Simulation summary

When Mn₂P₃ (C2/m, monoclinic) is calculated with r2SCAN, the g(E_F) is 0.24 per eV per atom. We ran r2SCAN on Au3Zn2Al2 (C2/m) and found that its g(E_F) is 0.29 per eV per atom. When CrNi5Rh6 (Cmmm) is calculated with r2SCAN, the g(E_F) is 0.96 per eV per atom. When PtSe4 (P21/c) is calculated with r2SCAN+rVV10, the g(E_F) is 0.21 per eV per atom. We ran r2SCAN on YCo₂Ga₂B (P4/mmm, tetragonal) and found that its g(E_F) is 0.37 per eV per atom. We ran r2SCAN on TiVC (P3m1, trigonal) and found that its g(E_F) is 0.62 per eV per atom. When Hf4InAsN2 (P-6m2) is calculated with r2SCAN, the g(E_F) is 0.32 per eV per atom. When Ca₄ZnAl (P4/mmm, tetragonal) is calculated with r2SCAN, the g(E_F) is 0.75 per eV per atom. When LiNiUS₃ (P2₁/m, monoclinic) is calculated with r2SCAN, the g(E_F) is 0.27 per eV per atom. When Y₄FeIn (C2/c, monoclinic) is calculated with r2SCAN, the g(E_F) is 0.74 per eV per atom. We ran r2SCAN on La₆PdAu₂ (P2₁/c, monoclinic) and found that its g(E_F) is 1.04 per eV per atom. When EuAg4In8 (I4/mmm) is calculated with r2SCAN, the g(E_F) is 0.31 per eV per atom. When tantalum(IV) selenide (P1̄, triclinic) is calculated with r2SCAN+rVV10, the g(E_F) is 0.28 per eV per atom. When ordered Ta₀.₆Nb₀.₄ (I4/mmm, tetragonal) is calculated with r2SCAN, the g(E_F) is 1.33 per eV per atom. When Ni2Ir (Cm) is calculated with r2SCAN, the g(E_F) is 1.14 per eV per atom. We ran r2SCAN on La₂FeIrSi₄ (Amm2, orthorhombic) and found that its g(E_F) is 0.45 per eV per atom.